1. alpha-gallium oxide, (0001) slab, 6.7 Å thin film: BLYP valence band maximum below the vacuum level 7.0 eV
2. tetragonal lanthanum niobate (space group I4_1/a, No. 88), (001) slab, 11.5 Å thin film: HSE06@PBE valence band maximum below the vacuum level 8.0 eV
3. InSb3Se3Te3, neutral tellurium-on-selenium antisite (TeSe) (site 2 of 3) in a sheet, 20-atom supercell: HSE06@PBE valence band maximum below the vacuum level 5.3 eV
4. BP (space group P-6m2), sheet, 3 layers: HSE06@PBE valence band maximum below the vacuum level 5.3 eV
5. monoclinic ordered In0.25Ga0.5Al0.25P (space group Cm, No. 8), (010) slab, 5.9 Å thin film: PBE0@PBE valence band maximum below the vacuum level 6.2 eV
6. tin diselenide, free-standing 2D crystal: revPBE valence band maximum below the vacuum level 6.0 eV
7. rhombohedral ordered Sn0.5Ge0.5Te (space group R3m, No. 160), (11-20) slab, 8.6 Å thin film: GGA-PBE valence band maximum below the vacuum level 4.2 eV
8. trigonal GeSSe (space group P3m1, No. 156), free-standing 2D crystal, 1-layer: r2SCAN+D3(BJ) (remark: doubtful) valence band maximum below the vacuum level 5.9 eV
9. rhombohedral antimony telluride (space group R-3m, No. 166), free-standing 2D crystal, 2 monolayers: PBE+D3(BJ) valence band maximum below the vacuum level 4.6 eV
10. tetragonal hafnium oxide, (100) slab, 9.0 Å thin film: PW91 valence band maximum below the vacuum level 5.0 eV
11. monoclinic ordered Ga0.75Al0.25As (space group Cm, No. 8), (010) slab, 6.1 Å thin film: GGA-PBE valence band maximum below the vacuum level 5.1 eV
12. trigonal ordered Sn0.25Si0.75 (space group P-3m1, No. 164), (10-10) slab, H-terminated 10.5 Å slab: GGA-PBE valence band maximum below the vacuum level 4.3 eV
13. monoclinic rubidium germanium chloride (space group P2_1/m, No. 11), (100) slab, 16.4 Å thin film: HSE06@PBE valence band maximum below the vacuum level 6.5 eV
14. GaAl3Sb4 (space group R3m), (11-20) surface, 4.4 Å film: DFT-LDA valence band maximum below the vacuum level 5.1 eV
15. orthorhombic Ge2N2O (space group Cmc2_1, No. 36), (010) slab, 11.7 Å thin film: HSE06@PBE valence band maximum below the vacuum level 7.5 eV
16. trigonal ordered Hf0.25Zr0.75Se2 (space group P-3m1, No. 164), free-standing 2D crystal, 1-layer: HSE06@PBE valence band maximum below the vacuum level 5.9 eV